Calculated properties

We ran PET-OMAD-S (machine-learned potential) on Sb4In2Se7SCl2 in P1 and found that its shear modulus (VRH average) is 22.17 GPa, its polycrystalline Young's modulus (Hill) is 56.84 GPa, its max. Γ phonon freq. (computed cell) is 248.7 cm⁻¹, its formation energy referenced to the C2/m phases of Sb2InSe4Cl and Sb2InS4Cl is 3.175 meV/atom, its Poisson's ratio (Voigt–Reuss–Hill average) is 0.282 and its longitudinal wave velocity of the polycrystalline aggregate is 3.526 km/s. When CoIr2Ni3GeSi5 in Pmm2, No. 25 is calculated with MACE-MPA-0 (machine-learned potential), the heat of formation is -0.4 eV per atom. We ran DFT (LDA) on ZrFeSb (10-10) in P6_3mc, No. 186 (11.2 Å film) (remark: doubtful: it includes the strain energy of another functional's geometry) and found that its surface energy σ is 2.1 J m⁻². When Ag9Cu (100) in C2/m, No. 12 (9.9 Å film) is calculated with DFT-HSE06, the workfunction is 4.1 eV. We ran DFT-PBEsol on Si_{C} (site 2 of 2) in Hf5Ga2C3 in C2/m, No. 12 (1 in 9) and found that its ΔE_sub is 3.0 eV. We ran r2SCAN+SOC on Cd_{Pt} in fluorite-type PtAl2 in Fm-3m, No. 225 (1 in 16) and found that its N(E) within ~0.4 eV of EF is 0.362 states/eV per atom. We ran DFT-r2SCAN on a neutral Sn vacancy (next to 6 Se) in SnGe2SSe2 in P3m1 (36-atom cell) and found that its average outward movement of the atoms coordinating the defect site is 0.026 Å and its largest host-atom relaxation distance is 0.215 Å. We ran DFT-PBEsol on Ti3Cu4Al2 (11-20) in P-3m1, No. 164 (6.4 Å film) and found that its net magnetic moment μ is 0.2 Bohr magnetons per atom. When Pd_{Ag} in B2 LaAg (1 in 16) is calculated with optB88-vdW, the N(E) within ~0.4 eV of EF is 1.144 states/eV per atom. When Sb substituting for As in Al2PAs in R-3m (5.56% Sb) is calculated with r2SCAN+SOC, the N(E) within ~0.4 eV of EF is 0.264 states/eV per atom. When Cu_{i}[0] in Cd5ZnSeTe5 in Cm, No. 8 (36-atom cell, from the pure elements) is calculated with DFT-r2SCAN, the defect formation enthalpy ΔHf is 1.8 eV. We ran DFT-HSE06 on Rb2NiH4 (100) in I4/mmm, No. 139 (5.9 Å film) and found that its ionization potential is 4.3 eV. In experiments on bulk PtCu3 (disordered fcc (A1), Fm-3m), the band gap is 0 eV (metallic, no gap). When PtCu3 (0001) in P6_3/mmc, No. 194 (6.3 Å film) is calculated with DFT-PBEsol, the calculated band-gap energy is 0.0 eV. We ran MS1 on BaCaSn in Pnma, No. 62 and found that its calculated band-gap energy is 0.4 eV. When the (100) surface of Pd4Au2Cu5 in C2/m (19.2 Å film) is calculated with DFT-HSE06, the calculated band-gap energy is 0.0 eV. When In4GaAlN3As3 in Cm, No. 8 is calculated with DFT-r2SCAN, the density is 5.824 g/cm^3, the average nearest-neighbor distance ⟨dNN⟩ is 2.167 Å, the a is 6.534 Å, the unit-cell edge length b is 11.29 Å, the c lattice constant is 6.357 Å and the conventional-cell β is 90.26 degrees. When S_{O} in cubic CaSiO3 perovskite in Pm-3m, No. 221 (1 in 24) is calculated with SCAN, the calculated maximum gap around the Fermi energy is 3.373 eV and the calculated E_LUMO − E_HOMO is 3.373 eV. When V_{Sc}[0] in ScPd6Sb in P4/mmm, No. 123 (32-atom cell) is calculated with N12, the N(E) within ~0.4 eV of EF is 0.513 states/eV per atom. We ran DFT-PBEsol on Mg2Zn4SeS4Te in Cm, No. 8 and found that its directionally averaged hole effective mass (harmonic mean) is 0.365 m0 and its formation energy referenced to the Cm phases of Mg2Zn4Se5Te and Mg2Zn4S5Te is -8.907 meV/atom. When C_{i}[0] in Hf2TaNbC4 in R-3m, No. 166 (32-atom cell, from the pure elements) is calculated with PET-OMat-S (machine-learned potential), the defect formation enthalpy ΔHf is 4.8 eV. We ran DFT-r2SCAN on LuIrSn (10-10) in P-62m, No. 189 (6.4 Å film) and found that its workfunction is 3.7 eV. We ran DFT-r2SCAN on Ag_{Ru} (site 2 of 2) in Ru3Pt5 in P4/mmm, No. 123 (16.7% Ag) and found that its a is 2.740 Å, its c lattice constant is 15.77 Å, its average nearest-neighbor distance at the 12-coordinate dopant site is 2.776 Å and its atomic volume change ΔΩ/Ω0 is 1.384 %. When P_{N} (6-fold site) in LaTaN2O in Fmm2, No. 42 (1 in 16) is calculated with DFT-r2SCAN, the ΔE_sub is 2.9 eV. We ran DFT-HSE06 on V_{Ta}[0] (15-fold site) in Ta4IrC2 in P2_1/m, No. 11 (28-atom cell) and found that its N(E) within ~0.4 eV of EF is 0.360 states/eV per atom.